First-principles data

Task: estimate the HSE06 on r²SCAN+rVV10 geometries result for a free-standing (111) film of 4 cation layers cut from cubic P-43m ZrO2 (bare, held to its symmetry) (remark: not checked against measurements; keeps its phase only while its symmetry is held; the k-mesh can miss a band edge).
Answer: ionisation energy (face with the higher vacuum level) 7.73 eV, ionisation energy (face with the lower vacuum level) 7.67 eV, electron affinity (face with the higher vacuum level) 2.43 eV, electron affinity (face with the lower vacuum level) 2.38 eV and calculated band gap (counting any surface states) 5.29 eV

Q: What does r²SCAN+rVV10 give for a free-standing (100) film of 6 cation layers cut from rock salt (Fm-3m) AlN (bare) (remark: the same calculation in HSE06 missed its lab check; the k-mesh can miss a band edge)?
A: The ionisation energy (from the bulk band edge, mean of both faces) is 4.83 eV.

Q: What does one-shot HSE06 on r²SCAN+rVV10 orbitals and geometries give for a free-standing (001) film of 2 cation layers cut from antipolar orthorhombic (Pbca) Hf0.5Zr0.5O2 (indexed on a 10.0 × 5.2 × 5.1 Å cell, Hf and Zr in alternate planes, bare) (remark: not checked against measurements; the film left that phase as it relaxed, and what it became depends on the search; the k-mesh can miss a band edge)?
A: The ionisation energy (face with the higher vacuum level) is 8.54 eV, the ionisation energy (face with the lower vacuum level) is 7.89 eV, the electron affinity (face with the higher vacuum level) is 3.11 eV, the electron affinity (face with the lower vacuum level) is 2.46 eV and the calculated band gap (counting any surface states) is 5.44 eV.

Task: estimate the one-shot HSE06 on r²SCAN+rVV10 orbitals and geometries result for a free-standing (001) film of 6 cation layers cut from polar orthorhombic (Pca21) HfO2 (polar axis c, with 1 × (O²⁻ added on the positive face and O²⁻ taken off on the negative face) per 26 Å² cell, faces named by its polarization as cut) (remark: not checked against measurements; the film left that phase as it relaxed, and what it became depends on the search; the k-mesh can miss a band edge).
Answer: ionisation energy (polarization's positive face) 8.19 eV, ionisation energy (polarization's negative face) 8.19 eV, electron affinity (polarization's positive face) 2.76 eV, electron affinity (polarization's negative face) 2.76 eV and calculated band gap (counting any surface states) 5.43 eV

Task: estimate the r²SCAN+rVV10 result for a vacuum-separated HfO2 (-111) slab containing 6 cation layers and constructed from the monoclinic structure (space group P21/c) (bare slab, 2 La_Hf + 1 V_O per 44 Å² cell, La in the topmost cation layer) (remark: not checked against measurements; the k-mesh can miss a band edge).
Answer: ionisation energy (face near the dopants) 5.17 eV, ionisation energy (far face) 6.84 eV, electron affinity (face near the dopants) 1.31 eV, electron affinity (far face) 2.98 eV and calculated band gap (counting any surface states) 3.86 eV

Q: What does r²SCAN+rVV10 give for a β-Ga2O3 film (C2/m phase, (100) orientation, free-standing, 6 cation layers) (indexed on a 12.2 × 3.0 × 5.8 Å cell, 2×1 cell, with 1 × (3 O replaced by 2 N) on each face per 35 Å² cell) (remark: not checked against measurements; the k-mesh can miss a band edge)?
A: The ionisation energy (mean of both faces) is 6.57 eV, the electron affinity (mean of both faces) is 4.92 eV and the calculated band gap (counting any surface states) is 1.64 eV.

Task: estimate the one-shot HSE06 on r²SCAN+rVV10 orbitals and geometries result for a free-standing SnO2(001) thin film (rutile, P42/mnm, 5 cation layers) (uncovered surfaces) (remark: this method missed its lab check; the k-mesh can miss a band edge).
Answer: ionisation energy (from the bulk band edge, mean of both faces) 7.61 eV

Q: What does HSE06 on r²SCAN+rVV10 geometries give for a free-standing (100) film of 6 cation layers cut from cubic (fluorite, Fm-3m) CeO2 (bare) (remark: this method missed its lab check; the k-mesh can miss a band edge)?
A: The ionisation energy (from the bulk band edge, mean of both faces) is 8.30 eV.

Task: estimate the one-shot HSE06 on r²SCAN+rVV10 orbitals and geometries result for an unsupported (101) thin film of I41/amd anatase TiO2 with a thickness of 4 metal-atom layers (ε_∥ = +2% (biaxial), no surface passivation) (remark: this method missed its lab check; the k-mesh can miss a band edge).
Answer: ionisation energy (from the bulk band edge, mean of both faces) 8.52 eV

Task: estimate the r²SCAN+rVV10 result for an unsupported (0001) slab of corundum-type α-Al2O3 (space group R-3c) containing 8 cation layers (hkl in the 4.8 × 4.8 × 13.0 Å cell setting, O → 2 Cl substitution at a coverage of 1 per 20 Å² on each surface) (remark: the same calculation in HSE06 missed its lab check; the k-mesh can miss a band edge).
Answer: ionisation energy (from the bulk band edge, mean of both faces) 10.05 eV

Q: What does r²SCAN+rVV10 give for a free-standing (0001) film of 4 cation layers cut from hexagonal (P-3m1) La2O3 (hkl for a 3.9 × 3.9 × 6.1 Å cell, adsorbate-free, in-plane cell optimized, areas quoted as cleaved) (remark: not checked against measurements; the k-mesh can miss a band edge)?
A: The ionisation energy (mean of both faces) is 6.04 eV, the electron affinity (mean of both faces) is 1.54 eV and the calculated band gap (counting any surface states) is 4.50 eV.

Task: estimate the HSE06 on r²SCAN+rVV10 geometries result for a cubic MgO (110) slab model (rock salt, Fm-3m, 10 cation layers, no substrate) (ε_∥ = -2% (biaxial), no surface passivation) (remark: this method missed its lab check; the k-mesh can miss a band edge).
Answer: ionisation energy (from the bulk band edge, mean of both faces) 6.22 eV